First-principles data

crystal & space group & functional & net spin moment [μ_B/atom] \\
\hline
hexagonal AlNi$_3$MnLa & P$\bar{6}$m2 & r²SCAN & 0.68 \\
orthorhombic PuTlLi$_2$Cl$_8$ & Cmmm & r²SCAN+rVV10 & 0.42 \\
monoclinic VFeO$_4$ & C2/m & r²SCAN+U & 0.00 \\
Ti3Fe2Ru & P4/mmm & r²SCAN & 0.00 \\